Formula  Symmetry  Method  Remark  Result
MnTiO3  R3c  Boltzmann equation in r²SCAN+U  without scattering by spins  lattice thermal conductivity anisotropy κ_max/κ_min at 300 K (r2SCAN+U, BTE) 1.02; smallest principal value of the lattice thermal conductivity tensor at 300 K from the Boltzmann transport equation with r²SCAN+U 7.40 W/mK; average lattice thermal conductivity at 300 K (r2SCAN+U) 7.50 W/mK
Ca2VO3  P-3m1, #164  Boltzmann equation in r²SCAN+U  without scattering by spins  lattice thermal conductivity anisotropy κ_max/κ_min at 300 K (r2SCAN+U, BTE) 1.11; lowest directional κL at 300 K (r²SCAN+U) 24.2 W/mK; directionally averaged κL at 300 K (BTE, r2SCAN+U) 25.89 W/mK
Ni4TiGeO8  F-43m, #216  Boltzmann equation in r²SCAN+U  without scattering by spins  lattice thermal conductivity anisotropy κ_max/κ_min at 300 K (r2SCAN+U, BTE) 1.00; smallest principal value of the lattice thermal conductivity tensor at 300 K from the Boltzmann transport equation with r²SCAN+U 26.38 W/mK; directionally averaged κL at 300 K (BTE, r2SCAN+U) 26.38 W/mK
Ag2Cu2O3  I4_1/amd, #141  Boltzmann equation in r²SCAN+U  without scattering by spins  lattice thermal conductivity anisotropy κ_max/κ_min at 300 K (r2SCAN+U, BTE) 1.31; smallest principal value of the lattice thermal conductivity tensor at 300 K from the Boltzmann transport equation with r²SCAN+U 4.92 W/mK; average lattice thermal conductivity at 300 K (r2SCAN+U) 5.93 W/mK
Ca2FePtO6  P2_1/c, #14  Boltzmann equation in r²SCAN+U  without scattering by electrons or spins  lattice thermal conductivity anisotropy κ_max/κ_min at 300 K (r2SCAN+U, BTE) 1.13; smallest principal value of the lattice thermal conductivity tensor at 300 K from the Boltzmann transport equation with r²SCAN+U 5.03 W/mK; average lattice thermal conductivity at 300 K (r2SCAN+U) 5.27 W/mK
CrTaO4  C2/m, #12  Boltzmann equation in r²SCAN+U  without scattering by spins  lattice thermal conductivity anisotropy κ_max/κ_min at 300 K (r2SCAN+U, BTE) 1.80; smallest principal value of the lattice thermal conductivity tensor at 300 K from the Boltzmann transport equation with r²SCAN+U 18.35 W/mK; average lattice thermal conductivity at 300 K (r2SCAN+U) 23.87 W/mK
Zr2MoO6  P-1, #2  Boltzmann equation in r²SCAN+U  without scattering by spins  lattice thermal conductivity anisotropy κ_max/κ_min at 300 K (r2SCAN+U, BTE) 1.76; smallest principal value of the lattice thermal conductivity tensor at 300 K from the Boltzmann transport equation with r²SCAN+U 13.13 W/mK; average lattice thermal conductivity at 300 K (r2SCAN+U) 17.72 W/mK
MnSc2O4  Fd-3m  Boltzmann equation in r²SCAN+U  without scattering by spins  lattice thermal conductivity anisotropy κ_max/κ_min at 300 K (r2SCAN+U, BTE) 1.00; smallest principal value of the lattice thermal conductivity tensor at 300 K from the Boltzmann transport equation with r²SCAN+U 18.00 W/mK; average lattice thermal conductivity at 300 K (r2SCAN+U) 18.0 W/mK
AlCrO3  C2/c, #15  Boltzmann equation in r²SCAN+U  without scattering by spins  lattice thermal conductivity anisotropy κ_max/κ_min at 300 K (r2SCAN+U, BTE) 1.27; smallest principal value of the lattice thermal conductivity tensor at 300 K from the Boltzmann transport equation with r²SCAN+U 27.65 W/mK; average lattice thermal conductivity at 300 K (r2SCAN+U) 30.96 W/mK
CuMnO2  C2/m  Boltzmann equation in r²SCAN+U  without scattering by spins  lattice thermal conductivity anisotropy κ_max/κ_min at 300 K (r2SCAN+U, BTE) 2.93; smallest principal value of the lattice thermal conductivity tensor at 300 K from the Boltzmann transport equation with r²SCAN+U 10.40 W/mK; directionally averaged κL at 300 K (BTE, r2SCAN+U) 23.19 W/mK; r2SCAN+U direction-averaged lattice thermal conductivity κL for 20 nm grains at 300 K 7.45 W/mK
NiAsO3  P1, #1  Boltzmann equation in r²SCAN+U  without scattering by spins  lattice thermal conductivity anisotropy κ_max/κ_min at 300 K (r2SCAN+U, BTE) 2.26; smallest principal value of the lattice thermal conductivity tensor at 300 K from the Boltzmann transport equation with r²SCAN+U 4.02 W/mK; directionally averaged κL at 300 K (BTE, r2SCAN+U) 6.56 W/mK
Li2CoO2  P-3m1, #164  Boltzmann equation in r²SCAN+U  without scattering by spins  lattice thermal conductivity anisotropy κ_max/κ_min at 300 K (r2SCAN+U, BTE) 1.14; smallest principal value of the lattice thermal conductivity tensor at 300 K from the Boltzmann transport equation with r²SCAN+U 10.02 W/mK; average lattice thermal conductivity at 300 K (r2SCAN+U) 10.96 W/mK
ZnCo3Fe8O16  P-4m2, #115  Boltzmann equation in r²SCAN+U  without scattering by spins  lattice thermal conductivity anisotropy κ_max/κ_min at 300 K (r2SCAN+U, BTE) 1.06; smallest principal value of the lattice thermal conductivity tensor at 300 K from the Boltzmann transport equation with r²SCAN+U 20.35 W/mK; directionally averaged κL at 300 K (BTE, r2SCAN+U) 20.77 W/mK
NiGe(BO3)2  R-3, #148  Boltzmann equation in r²SCAN+U  without scattering by spins  lattice thermal conductivity anisotropy κ_max/κ_min at 300 K (r2SCAN+U, BTE) 1.36; smallest principal value of the lattice thermal conductivity tensor at 300 K from the Boltzmann transport equation with r²SCAN+U 17.50 W/mK; average lattice thermal conductivity at 300 K (r2SCAN+U) 21.72 W/mK
Mg6MnO8  Fm-3m, #225  Boltzmann equation in r²SCAN+U  without scattering by spins  lattice thermal conductivity anisotropy κ_max/κ_min at 300 K (r2SCAN+U, BTE) 1.00; smallest principal value of the lattice thermal conductivity tensor at 300 K from the Boltzmann transport equation with r²SCAN+U 16.91 W/mK; average lattice thermal conductivity at 300 K (r2SCAN+U) 16.9 W/mK
LiNi2O4  Imma, #74  Boltzmann equation in r²SCAN+U  without scattering by spins  lattice thermal conductivity anisotropy κ_max/κ_min at 300 K (r2SCAN+U, BTE) 1.26; smallest principal value of the lattice thermal conductivity tensor at 300 K from the Boltzmann transport equation with r²SCAN+U 23.07 W/mK; average lattice thermal conductivity at 300 K (r2SCAN+U) 25.12 W/mK